Calculated properties

## W$_{13}$TaTi$_4$ in Cm, far configuration
hybrid DFT (HSE06) results
average DOS within approximately ±0.4 eV of the Fermi level: 0.622 states/eV per atom

## ZnMgTe$_2$, (110) surface slab, approximately 11 Å thick
hybrid DFT (HSE06) results
ionization potential: 6.0 eV

## NbTa4Mo4 in Imm2
DFT (r2SCAN) results
density: 13.18 g cm⁻³
mean nearest-neighbour distance: 2.747 Å
unit cell dimension a: 3.213 Å
length of lattice vector b: 9.657 Å
lattice constant c: 9.753 Å
average distance from Mo to its 8 nearest neighbors: 2.769 Å

## Zn$_3$NiZr$_4$ in P4/mmm
hybrid DFT (HSE06) results
average DOS within approximately ±0.2 eV of the Fermi level: 0.665 states/eV per atom

## Mg3ZnAl3 in P63/m, (10-10) surface, 13.7 Å film
hybrid DFT (HSE06) results
average DOS within approximately ±0.2 eV of the Fermi level: 0.317 states/eV per atom

## AlLiP$_2$S$_6$ in C2/c, nanosheet, 1L nanosheet
DFT-LDA results
ionization potential: 6.7 eV

## Mo$_2$Ti$_2$N$_3$ in I4/mmm
DFT (r2SCAN) results
average DOS within approximately ±0.2 eV of the Fermi level: 0.371 states/eV per atom

## RuMo$_2$TiN$_4$ in P$\bar{3}$m1, (11$\bar{2}$0) facet, 4.3 Å thick layer
DFT (PBEsol) results
surface formation energy: 2.5 J/m²